| Formula | System | Functional | Remark | Log10 of the uptake rate on Mo(110) over that on dried SiO2 (250 °C) |
|---|---|---|---|---|
| bare Mo(110) versus dried amorphous SiO2, with strained, exposed Si and 1.4 free OH per nm² | initial uptake of MoO2Cl2 after the inhibitor (dimethylamino)trimethylsilane (100 Pa; a full layer wherever it stays), precursor at 10 Pa | transition-state theory on r²SCAN+rVV10 (no better than guessing on published processes) | this method missed its lab check on sticking probabilities; first steps on ideal surfaces, not a film's selectivity; one patch of a glass that a learned potential made; the slab has a lower form; this approach missed its lab check on selectivity; uptake on Mo(110) may be too high | 4.6 |